Computed values

Calculations on BaPd3S4 in Pm-3n, No. 223 with r²SCAN yield a nearest neighbours (Pd–S) of 2.43 Å and a nearest neighbours (Ba–S) of 2.97 Å. Calculations on Sr3Ca2Ir in C2/c, No. 15 with r2SCAN+rVV10 yield a nearest neighbours (Ca–Ir) of 2.74 Å and a nearest neighbours (Sr–Ir) of 2.95 Å. Calculations on Sr4AgIn3 in P4/mmm, No. 123 with r²SCAN yield a nearest neighbours (Sr–Ag) of 3.43 Å and a nearest neighbours (Sr–In) of 3.49 Å. Calculations on NbSn in Cmcm, No. 63 with r²SCAN yield a nearest neighbours (Nb–Sn) of 2.82 Å. With r2SCAN+rVV10, we obtain for Cs4InSbCl12 in P4/mmm, No. 123 a nearest neighbours (Sb–Cl) of 2.39 Å, a nearest neighbours (In–Cl) of 2.53 Å and a nearest neighbours (Cs–Cl) of 3.49 Å. Calculations on Y2PoO2 in I4/mmm, No. 139 with r²SCAN yield a nearest neighbours (Y–O) of 2.25 Å and a nearest neighbours (Y–Po) of 3.50 Å. With r²SCAN, we obtain for Ba2RhIr3Sb4 in P-4m2, No. 115 a nearest neighbours (Ir–Sb) of 2.66 Å, a nearest neighbours (Rh–Sb) of 2.69 Å and a nearest neighbours (Ba–Sb) of 3.53 Å. Calculations on Zr8Ag in I4/mmm with r²SCAN yield a nearest neighbours (Zr–Ag) of 3.05 Å and a nearest neighbours (Zr–Zr) of 3.08 Å. With r²SCAN, we obtain for CaNi4Si4 in I4/m, No. 87 a nearest neighbours (Ni–Si) of 2.26 Å and a nearest neighbours (Ca–Ni) of 2.95 Å. With r2SCAN+U, we obtain for CsK4Pu3O12 in C2/m, No. 12 a nearest neighbours (Pu–O) of 1.80 Å, a nearest neighbours (Cs–O) of 2.65 Å and a nearest neighbours (K–O) of 2.72 Å. Calculations on C12H17NS in P2_1, No. 4 with r2SCAN+rVV10 yield a nearest neighbours (H–N) of 1.02 Å, a nearest neighbours (C–H) of 1.08 Å, a nearest neighbours (C–C) of 1.39 Å, a nearest neighbours (C–N) of 1.40 Å and a nearest neighbours (C–S) of 1.76 Å. With r²SCAN, we obtain for K2NpTaO6 in Fm-3m, No. 225 a nearest neighbours (Ta–O) of 1.99 Å, a nearest neighbours (Np–O) of 2.14 Å and a nearest neighbours (K–O) of 2.93 Å. With r²SCAN, we obtain for Ca4Ag2Zn in R-3m a nearest neighbours (Ca–Ag) of 3.09 Å and a nearest neighbours (Ca–Zn) of 3.13 Å. Calculations on LiBiHgF6 in P-31c, No. 163 with r²SCAN yield a nearest neighbours (Li–F) of 2.05 Å, a nearest neighbours (Bi–F) of 2.28 Å and a nearest neighbours (Hg–F) of 2.30 Å. Calculations on SrAgP in I4_1md, No. 109 with r²SCAN yield a nearest neighbours (Ag–P) of 2.51 Å and a nearest neighbours (Sr–P) of 3.30 Å. Calculations on BaCu2MnCl8 in C2/m with r2SCAN+U+rVV10 yield a nearest neighbours (Cu–Cl) of 2.19 Å, a nearest neighbours (Mn–Cl) of 2.44 Å and a nearest neighbours (Ba–Cl) of 3.06 Å.